Computed values

When a nearest-neighbor V(O)–F(O) pair in argutite (GeO₂) (charge 0, spin 1/2, about C2v symmetry, nucleus: Ge with 4 O at 1.87 to 1.99 Å, with the most spin, mean of 2 alike) is calculated with PBEsol on HSE06 geometries, the nuclear quadrupole coupling constant CQ of ⁷³Ge is 46.4 MHz and the net spin within the atom's Voronoi cell is 0.241 electrons.